Simulation summary

r2SCAN meta-GGA predicts that BaCaMgIn intermetallic (space group F-43m, No. 216) has a mean Bader charge (Ba) of 0.96 e, a mean Bader charge (Ca) of 1.29 e, a mean Bader charge (Mg) of -0.49 e and a mean Bader charge (In) of -1.76 e. r2SCAN meta-GGA predicts that Ca5MgGa4 intermetallic (space group P4/mmm, No. 123) has a plasma frequency of 5.26 eV, a rms Fermi velocity of 7.50 ×10⁵ m/s, a resistivity times mean free path of 14.1 ×10⁻¹⁶ Ω m², a lowest plasma frequency of 4.63 eV, a highest plasma frequency of 5.55 eV and a resistivity times mean free path along best axis of 13.0 ×10⁻¹⁶ Ω m². r2SCAN+rVV10 predicts that C10H16Cl2N4O3 (space group P-1, No. 2) has an electron mass (at 8° from [1−1−1]) of 5.7 m_e and an electron mass (at 18° from the normal to the bc plane) of 18 m_e. r2SCAN meta-GGA gives lithium holmium selenide (LiHoSe2) (space group R-3m, No. 166) a distance to the next valence band of 0.00 eV. r2SCAN meta-GGA predicts that thulium manganese germanide (TmMn2Ge2) (space group I4/mmm, No. 139) has a mean Bader basin volume (Tm) of 16.3 Å³, a mean Bader basin volume (Mn) of 13.8 Å³ and a mean Bader basin volume (Ge) of 22.1 Å³. r2SCAN meta-GGA predicts that Hf2NbRh (space group P4/mmm) has an interband ε2 (0.5 eV) of 74, an interband ε2 (0.75 eV) of 60, an interband ε2 (1 eV) of 46, an interband ε2 (1.25 eV) of 38, an interband ε2 (1.5 eV) of 32 and an interband ε2 (2 eV) of 20. r2SCAN+rVV10 gives CaInGaBi intermetallic (space group Pmmm, No. 47) a unscreened plasma energy of free electrons of 6.62 eV, a least unscreened plasma energy over polarisations of 6.32 eV, a lowest plasmon of 11.98 eV, a plasmonic quality −ε1/ε2 at 633 nm of 0.91, a sunlight absorbed by an opaque piece of 23 % and a daylight through a 10 nm film of 22 %. r2SCAN+rVV10 predicts that C10H12CdCl2CuN4O7 (space group P-1, No. 2) has an energy above hull of 187 meV/atom, a cohesive energy of 4.67 eV/atom and a density of 2.27 g/cm³.